First-principles data

Within LDA, the (0001) facet of Zn$_2$Pt$_3$Ti$_2$ [R-3m] (13.2 Å film) is found to have a density of states within about 0.2 eV of the Fermi energy of 0.504 states/eV per atom.

Within HSE06, a sheet of W$_4$NbS$_8$Se$_2$ [Cm] (1 layer) is found to have a density of states within about 0.2 eV of the Fermi energy of 0.172 states/eV per atom.

Within r2SCAN+D3(BJ)-ATM, the (10-10) facet of Bi$_2$PdY$_6$ [P-62m] (14.5 Å film) is found to have a density of states within about 0.2 eV of the Fermi energy of 1.133 states/eV per atom.

Sn$_4$AuPd$_2$ [R-3m] was studied in r2SCAN, where its density of states within about 0.2 eV of the Fermi energy equals 0.329 states/eV per atom.

The (11-20) surface of Ir2RhCo3 [P3m1] (5.3 Å film) was studied in HSE06, where its density of states within about 0.2 eV of the Fermi energy equals 0.410 states/eV per atom, its spin polarisation of the electronic states near the Fermi level equals 6.12 % and its max. atomic spin moment m$_s$ equals 2.219 μ_B.

The (101) facet of Pt$_4$RhTa$_5$ [P4/mmm] (11.1 Å film) was studied in r2SCAN+rVV10+SOC, where its density of states within about 0.2 eV of the Fermi energy equals 0.852 states/eV per atom.

Within HSEsol+SOC, the (110) surface of Zr2AuAg [P4/mmm] (6.5 Å film) is found to have a density of states within about 0.2 eV of the Fermi energy of 0.758 states/eV per atom.

The (110) facet of MoPAs [C2/m] (8.9 Å film) was studied in PBEsol, where its density of states within about 0.2 eV of the Fermi energy equals 0.512 states/eV per atom.

Within PBEsol, InHf$_5$ [P-62m] is found to have a density of states within about 0.2 eV of the Fermi energy of 0.714 states/eV per atom, a polycrystalline shear modulus in the Voigt-Reuss-Hill approximation of 59.93 GPa, a Hill-averaged Young's modulus of 152.9 GPa, an elastic stiffness constant C$_{11}$ of 192.0 GPa, an elastic stiffness constant C$_{12}$ of 64.75 GPa and an elastic stiffness constant C$_{13}$ of 76.77 GPa.

Within r2SCAN, the (100) facet of CuNiPtTa [I-4m2] (3.8 Å film) is found to have a density of states within about 0.2 eV of the Fermi energy of 0.398 states/eV per atom.

Within LDA, a (100) film of Ni$_3$IrB$_2$ (about 11 Å thick ({111} on the underlying cubic axes)) is found to have a density of states within about 0.2 eV of the Fermi energy of 0.549 states/eV per atom.

The (001) facet of Al$_2$GaPAs$_2$ [Immm] (17.0 Å film) was studied in LDA, where its density of states within about 0.2 eV of the Fermi energy equals 0.422 states/eV per atom.

Within r2SCAN, the (010) facet of Cu$_2$MgO$_3$ [Pmmn] (4.7 Å film) is found to have a density of states within about 0.2 eV of the Fermi energy of 0.937 states/eV per atom.

Within r2SCAN, the (001) surface of Sc3Hf4Zr4 [Immm] (17.4 Å film) is found to have a density of states within about 0.2 eV of the Fermi energy of 1.229 states/eV per atom.

A (11-20) film of Sn$_2$AgPd (about 10 Å thick, with Ga for the outermost Sn) was studied in HSEsol, where its density of states within about 0.2 eV of the Fermi energy equals 0.396 states/eV per atom.

Within r2SCAN, the (101) facet of Tl$_2$Pd [I4/mcm] (4.4 Å film) is found to have a density of states within about 0.2 eV of the Fermi energy of 0.408 states/eV per atom.

Within r2SCAN, a (11-20) film of GaAuZr (about 9 Å thick, with Ag for the outermost Au) is found to have a density of states within about 0.2 eV of the Fermi energy of 0.865 states/eV per atom.

Within HSE06, Nb$_2$YB$_6$ [P6/mmm] is found to have a density of states within about 0.2 eV of the Fermi energy of 0.202 states/eV per atom.

Within HSE06, the (001) facet of Rh$_2$Ta [I4$_1$/amd] (17.9 Å film) is found to have a density of states within about 0.2 eV of the Fermi energy of 0.357 states/eV per atom.

The (101) surface of NiAlNO [P4/nmm] (9.4 Å film) was studied in r2SCAN, where its density of states within about 0.2 eV of the Fermi energy equals 0.242 states/eV per atom.

The (100) facet of Ti$_2$HfC$_3$ [I4/mmm] (9.4 Å film) was studied in HSE06, where its density of states within about 0.2 eV of the Fermi energy equals 0.232 states/eV per atom.

The (001) facet of HfYSb [P4/nmm] (8.1 Å film) was studied in HSE06 (remark: doubtful), where its density of states within about 0.2 eV of the Fermi energy equals 0.458 states/eV per atom.

Within HSEsol, the (10-10) facet of Mn$_3$Zr$_3$Ge$_2$Si [P-62m] (22.7 Å film) is found to have a density of states within about 0.2 eV of the Fermi energy of 0.269 states/eV per atom, a spin polarisation of the electronic states near the Fermi level of -3.59 % and a max. atomic spin moment m$_s$ of 3.782 μ_B.

The (11-20) facet of ZnCuPdCa [R3m] (6.4 Å film) was studied in PBEsol (remark: doubtful), where its density of states within about 0.2 eV of the Fermi energy equals 0.379 states/eV per atom.